r2SCAN+rVV10 run on Cu₂Al₂Te₃S (111̄) surface (C2, monoclinic) finished: γ_surf = 0.54 J/m2
PBEsol run on c-Hf₃N₄ (110) surface finished: γ_surf = 2.52 J/m2
PBEsol run on LuAuAl₂ (221) surface (P4/mmm, tetragonal) finished: γ_surf = 1.27 J/m2
r2SCAN run on pyrochlore Nd₂Ti₂O₇ (331) surface finished: γ_surf = 1.08 J/m2